Simulation summary

trigonal Sr2Cd6In (P-3m1), (20-21) face by r2SCAN meta-GGA -> work function φ 3.56 eV
trigonal Bi4Te (P-3m1), (01-15) face by r²SCAN+rVV10 -> work function φ 4.12 eV